We ran transition-state theory on r2SCAN+rVV10 (no better than guessing on published processes) on the initial uptake of (cyclopentadienyl)tris(dimethylamido)hafnium with no inhibitor on bare Ru(0001) surface relative to amorphous HfO2 with 6.7 OH nm⁻² (precursor gas at 10 Pa) (remark: this method missed its lab check on sticking probabilities; first steps on ideal surfaces, not a film's selectivity; one patch of a glass that a learned potential made; this approach missed its lab check on selectivity; uptake on Ru(0001) may be too high) and found that its log10 of the uptake rate on Ru(0001) over that on HfO2 (150 °C) is 0.0, its log10 of the uptake rate on Ru(0001) over that on HfO2 (250 °C) is 0.0 and its log10 of the uptake rate on Ru(0001) over that on HfO2 (350 °C) is 0.0.